r2SCAN+rVV10 gives HfO2:Al (Pca2₁, 6.25% cation-site substitution, 1.56% of O sites vacant for charge balance) (epitaxially strained to the (001) plane of the polar phase at +1% biaxial strain, in its own lowest-energy orientation, single Hf30Al2O63 SQS) a mean qB(Al) of 2.59 e, a mean qB(Hf) of 2.73 e and a mean qB(O) of -1.38 e. r2SCAN+rVV10 predicts that Al/Ge co-doped ZrO2 (6.25/3.12 cat.%, antipolar o-phase, Pbca) with 1.56% of its O sites vacant for charge balance (fully relaxed, single Zr29Al2GeO63 SQS) has a mean qB(Al) of 2.60 e, a mean qB(Zr) of 2.69 e, a mean qB(Ge) of 2.46 e and a mean qB(O) of -1.36 e. r2SCAN+rVV10 predicts that planar-constrained hexagonal h-AlN with 33.3% of the cations replaced by Sc (fully relaxed, single Al32Sc16N48 SQS) has a mean qB(Al) of 2.51 e, a mean qB(Sc) of 1.88 e and a mean qB(N) of -2.30 e. r2SCAN+rVV10 predicts that sphalerite-structure Al0.75Sc0.25N:Gd (8.33 at.% of cations) (fully relaxed, single Al32Sc12Gd4N48 SQS) has a mean qB(Al) of 2.48 e, a mean qB(Sc) of 1.86 e, a mean qB(Gd) of 1.84 e and a mean qB(N) of -2.27 e. r2SCAN+rVV10 gives wurtzite AlN with germanium substituted on 18.8% of cation sites and a compensating cation-vacancy concentration of 6.25% of cation sites (fully relaxed, single Al36Ge9N48 SQS) a mean qB(Al) of 2.50 e, a mean qB(Ge) of 2.09 e and a mean qB(N) of -2.27 e. r2SCAN+rVV10 gives planar-constrained hexagonal h-Al0.67Sc0.33N with 16.7% of the cations replaced by B (fully relaxed, single Al24Sc16B8N48 SQS) a mean qB(Al) of 2.50 e, a mean qB(Sc) of 1.89 e, a mean qB(B) of 2.23 e and a mean qB(N) of -2.25 e. r2SCAN+rVV10 predicts that AlN in the wurtzite structure (at its own relaxed lattice constants) has a mean qB(Al) of 2.50 e and a mean qB(N) of -2.50 e. r2SCAN+rVV10 predicts that wurtzite AlN with Si on 6.25% of the cation sites and compensating vacancies on 2.08% of the cation sites (stress-free, one quasi-random Al44Si3N48 cell) has a mean qB(Al) of 2.50 e, a mean qB(Si) of 3.16 e and a mean qB(N) of -2.49 e. r2SCAN+rVV10 gives Mg-Ta co-doped h-BN-like AlN (16.7% Mg, 8.33% Ta of cation sites), constrained to be planar (epitaxially strained to the (0001) plane of the wurtzite phase at +3% biaxial strain, single Al36Mg8Ta4N48 SQS) a mean qB(Al) of 2.52 e, a mean qB(Mg) of 1.70 e, a mean qB(Ta) of 2.55 e and a mean qB(N) of -2.39 e. r2SCAN+rVV10 gives planar-constrained hexagonal h-Al0.83Sc0.17N with 8.33% of the cations replaced by La (fully relaxed, single Al36Sc8La4N48 SQS) a mean qB(Al) of 2.50 e, a mean qB(La) of 1.76 e, a mean qB(Sc) of 1.88 e and a mean qB(N) of -2.33 e. r2SCAN+rVV10 predicts that cubic rocksalt (B1) Al0.75Sc0.25N with 8.33% lutetium substitution on the cation sublattice (fully relaxed, single Al32Sc12Lu4N48 SQS) has a mean qB(Al) of 2.52 e, a mean qB(Sc) of 1.89 e, a mean qB(Lu) of 1.93 e and a mean qB(N) of -2.31 e. r2SCAN+rVV10 predicts that wurtzite AlN with 25% Sb on the cation sublattice (fully relaxed, single Al36Sb12N48 SQS) has a mean qB(Al) of 2.49 e, a mean qB(Sb) of 1.49 e and a mean qB(N) of -2.24 e. r2SCAN+rVV10 gives hexagonal wurtzite Al0.67Sc0.33N with a cation-site Ca fraction of 8.33% and an anion-site O fraction of 8.33% (fully relaxed, single Al28Sc16Ca4N44O4 SQS) a mean qB(Al) of 2.49 e, a mean qB(Sc) of 1.89 e, a mean qB(Ca) of 1.46 e, a mean qB(N) of -2.26 e and a mean qB(O) of -1.55 e. r2SCAN+rVV10 gives zinc blende AlN doped with Hf on 6.25% of cation sites, charge-compensated by cation vacancies on 2.08% of cation sites (fully relaxed, single Al44Hf3N48 SQS) a mean qB(Al) of 2.49 e, a mean qB(Hf) of 2.30 e and a mean qB(N) of -2.43 e. r2SCAN+rVV10 gives polar orthorhombic (Pca21) ZrO2 with Al on 6.25% of the cation sites, Si on 3.12% of the cation sites and compensating vacancies on 1.56% of the O sites (stress-free, one quasi-random Zr29Al2SiO63 cell) (remark: the polar phase is strongly distorted) a mean qB(Al) of 2.59 e, a mean qB(Zr) of 2.69 e, a mean qB(Si) of 3.32 e and a mean qB(O) of -1.37 e. r2SCAN+rVV10 gives wurtzite AlN with In on 8.33% of the cation sites ((0001) film at +1% biaxial strain, one quasi-random Al44In4N48 cell) a mean qB(Al) of 2.50 e, a mean qB(In) of 1.56 e and a mean qB(N) of -2.42 e. r2SCAN+rVV10 gives Ca-V co-doped h-BN-like AlN (4.17% Ca, 2.08% V of cation sites), constrained to be planar (fully relaxed, single Al45Ca2VN48 SQS) a mean qB(Al) of 2.52 e, a mean qB(Ca) of 1.38 e, a mean qB(V) of 2.03 e and a mean qB(N) of -2.46 e. r2SCAN+rVV10 gives wurtzite AlN with Sc on 37.5% of the cation sites (stress-free, one quasi-random Al30Sc18N48 cell) a mean qB(Al) of 2.49 e, a mean qB(Sc) of 1.88 e and a mean qB(N) of -2.26 e. r2SCAN+rVV10 predicts that wurtzite Al0.67Sc0.33N with 4.17% Gd on the cation sublattice (fully relaxed, single Al30Sc16Gd2N48 SQS) has a mean qB(Al) of 2.49 e, a mean qB(Sc) of 1.88 e, a mean qB(Gd) of 1.86 e and a mean qB(N) of -2.26 e. r2SCAN+rVV10 predicts that polar orthorhombic (Pca21) Hf0.5Zr0.5O2 with Al on 3.12% of the cation sites, Sc on 3.12% of the cation sites and compensating vacancies on 1.56% of the O sites (stress-free, one quasi-random Hf15Zr15AlScO63 cell) has a mean qB(Al) of 2.58 e, a mean qB(Hf) of 2.73 e, a mean qB(Zr) of 2.69 e, a mean qB(Sc) of 2.14 e and a mean qB(O) of -1.36 e. r2SCAN+rVV10 gives Mg/O co-substituted zinc-blende Al0.67Sc0.33N with cation-site Mg and anion-site O fractions of 8.33% and 8.33% respectively (fully relaxed, single Al28Sc16Mg4N44O4 SQS) a mean qB(Al) of 2.48 e, a mean qB(Sc) of 1.87 e, a mean qB(Mg) of 1.70 e, a mean qB(N) of -2.27 e and a mean qB(O) of -1.63 e. r2SCAN+rVV10 gives Hf0.75Zr0.25O2:Al (Pca2₁, 12.5% cation-site substitution, 3.12% of O sites vacant for charge balance) (fully relaxed, single Hf21Zr7Al4O62 SQS) a mean qB(Al) of 2.59 e, a mean qB(Hf) of 2.72 e, a mean qB(Zr) of 2.69 e and a mean qB(O) of -1.39 e. r2SCAN+rVV10 gives planar-constrained hexagonal h-Al0.75Sc0.25N with 4.17% of the cations replaced by B (fully relaxed, single Al34Sc12B2N48 SQS) a mean qB(Al) of 2.51 e, a mean qB(Sc) of 1.88 e, a mean qB(B) of 2.23 e and a mean qB(N) of -2.34 e. r2SCAN+rVV10 gives Hf0.5Zr0.5O2:Al (Pca2₁, 18.8% cation-site substitution, 4.69% of O sites vacant for charge balance) (fully relaxed, single Hf13Zr13Al6O61 SQS) a mean qB(Al) of 2.58 e, a mean qB(Hf) of 2.71 e, a mean qB(Zr) of 2.69 e and a mean qB(O) of -1.41 e.